stack of 5 WSe₂ monolayers arranged as AbA BaB AcA BaB AbA, sites lettered from the bottom, anions in capitals by HSE06 on r2SCAN+rVV10 geometries (remark: not checked against measurements) -> VBM at Γ relative to the vacuum level above -5.223 eV, layer-resolved VBM weight (layer 1, numbered bottom to top) 4 %, layer-resolved VBM weight (layer 2, numbered bottom to top) 25 %, layer-resolved VBM weight (layer 3, numbered bottom to top) 42 %, layer-resolved VBM weight (layer 4, numbered bottom to top) 25 %, layer-resolved VBM weight (layer 5, numbered bottom to top) 4 %
5-layer stack of WS2 in AbA BcB CaC AcA CbC stacking, sites lettered from the bottom, anions in capitals by rev-vdW-DF2 with spin-orbit coupling (remark: not checked against measurements) -> VBM at Γ relative to the vacuum level above -5.429 eV, layer-resolved VBM weight (layer 1, numbered bottom to top) 2 %, layer-resolved VBM weight (layer 2, numbered bottom to top) 15 %, layer-resolved VBM weight (layer 3, numbered bottom to top) 36 %, layer-resolved VBM weight (layer 4, numbered bottom to top) 36 %, layer-resolved VBM weight (layer 5, numbered bottom to top) 11 %
a parallel bilayer of InSe in AbbA BccB stacking, under a vertical pressure of 0.5 GPa, sites lettered from the bottom, anions in capitals by optB86b-vdW (remark: not checked against measurements) -> valence band maximum with respect to the top-surface vacuum level -5.787 eV, conduction band edge with respect to the vacuum level above the slab -4.794 eV
single-layer WSe₂ capped with one WSSe layer (S-W-Se, Se outermost) in AbA-CbC stacking order, sites lettered from the bottom, anions in capitals, strained to a common lattice by r2SCAN+rVV10 (remark: not checked against measurements) -> valence-band maximum (VBM) at K vs. vacuum above the slab -4.665 eV, layer-resolved VBM weight (layer 1, numbered bottom to top) 100 %, layer-resolved VBM weight (layer 2, numbered bottom to top) 0.00 %, vacuum-aligned CBM at K (top-side vacuum reference) -3.648 eV, fraction of the CBM probability density in layer 1 from the bottom 0.00 %, fraction of the CBM probability density in layer 2 from the bottom 100 %
bilayer of α-In2Se3 (fourfold side down) on α-In2Se3 (fourfold side up) in AcBbA BaAcB stacking, sites lettered from the bottom, anions in capitals by optB86b-vdW (remark: not checked against measurements) -> valence band maximum with respect to the top-surface vacuum level -6.436 eV, conduction band edge with respect to the vacuum level above the slab -5.937 eV
stack of MoSe2, WSe2 and WSe2 (bottom to top) in AbA BcB AbA stacking, sites lettered from the bottom, anions in capitals, strained to a common lattice by rev-vdW-DF2 (remark: not checked against measurements) -> valence band maximum with respect to the top-surface vacuum level -5.112 eV, conduction band edge with respect to the vacuum level above the slab -4.047 eV
an antiparallel bilayer of SnS2 in AbC AcB stacking, under a vertical pressure of 2 GPa, sites lettered from the bottom, anions in capitals by optB86b-vdW (remark: not checked against measurements) -> valence band maximum with respect to the top-surface vacuum level -6.770 eV, conduction band edge with respect to the vacuum level above the slab -5.461 eV
3-layer stack of H-MoTe2 in AbA CaC AcA stacking, sites lettered from the bottom, anions in capitals by HSE06 on r2SCAN+rVV10 geometries (remark: not checked against measurements) -> valence-band maximum (VBM) at K vs. vacuum above the slab -5.154 eV, layer-resolved VBM weight (layer 1, numbered bottom to top) 99 %, layer-resolved VBM weight (layer 2, numbered bottom to top) 1 %, layer-resolved VBM weight (layer 3, numbered bottom to top) 0.00 %, conduction band minimum at 0.60 of the way along Γ–K relative to the top vacuum level -3.763 eV, fraction of the CBM probability density in layer 1 from the bottom 15 %